Calculated properties

According to PBEsol on HSE06 geometries, a Cu_Si center in α-quartz silicon(IV) oxide (charge -1, spin 1, about C2 symmetry, nucleus: O with 1 Si at 1.58 Å and 1 Cu at 1.81 Å, 1.81 Å from the atom with the most spin, mean of 2 alike) has an isotropic ¹⁷O hyperfine coupling a of -12.6 MHz, an axial ¹⁷O hyperfine coupling b (A∥ = a + 2b) of -10.1 MHz, a quadrupole coupling eQVzz/h of ¹⁷O of -3.55 MHz and a net spin on the atom (in its Voronoi cell) of 0.187 electrons.
According to PBEsol on HSE06 geometries, Co on Hf's site in monoclinic HfO2 (P21/c) (charge +2, spin 3/2, about C1 symmetry, nucleus: O with 3 Hf at 2.06 to 2.12 Å, 5.2 Å from the atom with the most spin) (remark: a lower, rearranged state exists; the ground state is unsure; another electronic state than HSE06's) has an isotropic ¹⁷O hyperfine coupling a of -2.77 MHz, an axial ¹⁷O hyperfine coupling b (A∥ = a + 2b) of -5.02 MHz, a quadrupole coupling eQVzz/h of ¹⁷O of -0.82 MHz and a net spin on the atom (in its Voronoi cell) of 0.099 electrons.